Computed values

Q: What does DFT (r2SCAN) give for indium gallium phosphide (InGa5P6) (P3m1, No. 156)?
A: The crystal density is 4.251 g/cm³, the average nearest-neighbor distance is 2.378 angstrom, the lattice parameter along the a axis is 3.893 angstrom, the c-axis length is 19.32 angstrom and the mean P-site bond distance (CN = 4) is 2.396 angstrom.

Task: estimate the DFT (r2SCAN) result for TiAl2 (P6/mmm).
Answer: crystal density 3.545 g/cm³, average nearest-neighbor distance 2.642 angstrom, lattice parameter along the a axis 4.350 angstrom, c-axis length 2.910 angstrom and mean Ti-site bond distance (CN = 14) 2.904 angstrom
When TiAl2 (I41/amd) is measured, the density is 3.512 g/cm³ (X-ray density).

Task: estimate the hybrid DFT (HSE06) result for AlGa3GeAs2Se (Cm, No. 8).
Answer: crystal density 4.754 g/cm³, average nearest-neighbor distance 2.445 angstrom, lattice parameter along the a axis 8.078 angstrom, b-axis lattice constant 8.083 angstrom, c-axis length 7.009 angstrom and cell angle beta (conventional cell) 124.9 degrees

Task: estimate the DFT (r2SCAN) result for titanium mononitride (TiN) (P63/mmc, No. 194) (P63/mmc before relaxation).
Answer: crystal density 4.617 g/cm³, average nearest-neighbor distance 2.018 angstrom, lattice parameter along the a axis 3.494 angstrom, c-axis length 4.209 angstrom and shortest Ti–X distance (X any atom) 2.018 angstrom
Measurements on TiN (Fm-3m) find a density of 5.43 g/cm³ (theoretical (fully dense) value).

Task: estimate the r²SCAN+D3(BJ) result for ZnAl2GeO6 (P-3m1).
Answer: crystal density 4.570 g/cm³, average nearest-neighbor distance 1.827 angstrom, lattice parameter along the a axis 2.960 angstrom, c-axis length 13.79 angstrom and mean Al-site bond distance (CN = 4) 1.776 angstrom

Task: estimate the DFT (r2SCAN) result for Ag2ZnGeSe2S2 (C2).
Answer: crystal density 5.198 g/cm³, average nearest-neighbor distance 2.362 angstrom, lattice parameter along the a axis 13.48 angstrom, b-axis lattice constant 5.438 angstrom, c-axis length 5.481 angstrom and cell angle beta (conventional cell) 113.7 degrees

Task: estimate the DFT (r2SCAN) result for lanthanum gold cadmium antimonide (LaAuCdSb2) (P3m1, No. 156).
Answer: crystal density 7.678 g/cm³, average nearest-neighbor distance 2.880 angstrom, lattice parameter along the a axis 4.685 angstrom, c-axis length 7.873 angstrom and mean Cd-site bond distance (CN = 4) 2.878 angstrom

Q: What does DFT (r2SCAN) give for rock-salt zinc telluride (Fm-3m, No. 225)?
A: The crystal density is 6.819 g/cm³, the average nearest-neighbor distance is 2.864 angstrom, the lattice parameter along the a axis is 5.728 angstrom and the mean Te-site bond distance (CN = 6) is 2.864 angstrom.
When ZnTe (zinc blende, F-43m) is measured, the density is 5.54 g/cm³.

Q: What does hybrid DFT (HSE06) give for ordered Hg0.25Mg0.75O (P-4m2, No. 115)?
A: The crystal density is 5.346 g/cm³, the average nearest-neighbor distance is 2.010 angstrom, the lattice parameter along the a axis is 3.317 angstrom, the c-axis length is 9.529 angstrom and the mean Hg-site bond distance (CN = 4) is 2.246 angstrom.

Q: What does DFT (r2SCAN) give for NaLuSb2O6 (R3)?
A: The crystal density is 6.151 g/cm³, the average nearest-neighbor distance is 2.038 angstrom and the lattice parameter along the a axis is 5.546 angstrom.

Q: What does DFT (r2SCAN) give for Ba4Si2Se7S (Pm)?
A: The crystal density is 4.654 g/cm³, the average nearest-neighbor distance is 2.527 angstrom, the lattice parameter along the a axis is 6.881 angstrom, the b-axis lattice constant is 7.082 angstrom, the c-axis length is 9.209 angstrom and the cell angle beta (conventional cell) is 108.8 degrees.

Task: estimate the DFT (r2SCAN) result for Ti2Ag2Cu2InAl (P-4m2).
Answer: crystal density 7.661 g/cm³, average nearest-neighbor distance 2.703 angstrom, lattice parameter along the a axis 4.440 angstrom, c-axis length 6.381 angstrom and mean Ag-site bond distance (CN = 13) 2.879 angstrom